According to RPBE, V₂CN in R-3m, rhombohedral has a volume of 9 Å³ per atom. At the PW91 level, cubic BaMoO₃ shows a volume of 13 Å³ per atom. At the DFT (r2SCAN) level, Ag₅CuSn₂ in Pm, monoclinic (under biaxial strain of +2.4% in the (001) plane) shows a density of states within about 0.2 eV of the Fermi level of 0.273 states/eV per atom, an energy relative to the unstrained cell of 5.981 meV/atom and a mean in-plane stress, positive in tension of 2.164 GPa. At the DFT-PBEsol level, Sn₂SbBr in P-6m2, hexagonal shows an energy of formation of -0.3 eV per atom. At the PBE+D3(BJ) level, Hf₂TaS₅Se in Cm, monoclinic shows a density of states within about 0.2 eV of the Fermi level of 0.293 states/eV per atom. At the GFN1-xTB (tight binding) level, SnSi₂Ge₃ in P3m1, trigonal shows an elastic constant C44 of 26.80 GPa, a Poisson's ratio (Hill average) of 0.302, a Vickers hardness (empirical estimate) of 4.769 GPa, a longitudinal speed of sound in a polycrystal of 5.022 km/s, a transverse speed of sound in a polycrystal of 2.674 km/s and an elastic Debye temperature of 305.8 K. According to LAK, Ba2FeTaO6 in P4/mmm (remark: not the ground state; doubtful: it includes the strain energy of another functional's geometry) has an energy of formation of -3.0 eV per atom. According to SevenNet-l3i5 (machine-learned potential), K₂Na₂OI₂ in I4/mmm, tetragonal (remark: without LO-TO splitting) has a top optical phonon of 374 cm⁻¹.